- amorphous indium zinc oxide with an atomic In:Zn ratio of 5:1, O atom (bonded to 3 In and 1 Zn; 3.86 Å from the defect) at an O vacancy (charge +2; the missing O was bonded to 4 In; nearest metals In at 2.3 Å, In at 2.7 Å, In at 2.7 Å, In at 2.8 Å and In at 3.4 Å): HSE06 on r2SCAN geometries (remark: such values missed their lab check; a learned potential made the glass) oxygen-17 quadrupolar coupling C_Q 2.69 MHz
- amorphous indium gallium zinc oxide with an atomic ratio of In:Ga:Zn = 2:1:3, O atom (bonded to 1 Ga and 2 Zn; 3.11 Å from the defect) at an O vacancy holding one H (charge -1; as H on metal; the missing O was bonded to 2 In, 1 Ga and 1 Zn; nearest metals In at 1.8 Å, In at 2.2 Å, Ga at 2.4 Å, Zn at 2.8 Å and Zn at 3.4 Å): LAK on r2SCAN geometries (remark: such values missed their lab check; a learned potential made the glass; it may ionize in a larger cell; metals trap two of the electrons, and in HSE06 such forms are almost never as stable as charge +1; includes a lasting rearrangement of the glass) oxygen-17 quadrupolar coupling C_Q 3.02 MHz
- amorphous indium gallium zinc oxide with an atomic ratio of In:Ga:Zn = 3:1:2, O atom (bonded to 1 In and 3 Zn; to 1 In and 4 Zn without the defect; 2.74 Å from the defect) at an O vacancy with one H 2.8 Å away (charge -1; as H on metal; the missing O was bonded to 2 In, 1 Ga and 1 Zn; the metals nearest to the vacant site are In at 1.5 Å, In at 2.1 Å, Zn at 2.2 Å, Ga at 2.2 Å and Ga at 3.4 Å): HSE06 on r2SCAN geometries (remark: such values missed their lab check; a learned potential made the glass; metals trap two of the electrons, and in HSE06 such forms are almost never as stable as charge +1) oxygen-17 quadrupolar coupling C_Q -2.18 MHz
- amorphous Ga$_{2}$O$_{3}$ (a-Ga$_{2}$O$_{3}$), O atom (bonded to 3 Ga; 2.32 Å from the defect) at interstitial H (charge -1; as H on metal; nearest metals Ga at 1.5 Å, Ga at 2.6 Å, Ga at 3.4 Å, Ga at 3.4 Å and Ga at 3.5 Å): HSE06 on r2SCAN geometries (remark: such values missed their lab check; a learned potential made the glass; usually not the lowest form at this charge) oxygen-17 quadrupolar coupling C_Q 6.80 MHz